DFT results

| compound | symmetry | case | functional | result |
|---|---|---|---|---|
| SrMgLiSi2 | P42/mmc | - | LDA | heat of formation -0.40 eV/atom |
| Ti4W5 | P-3m1 | -2% biaxial strain in the (10-10) plane | PET-OMAD-S (machine-learned potential) | V/N 15.4 Å3/atom |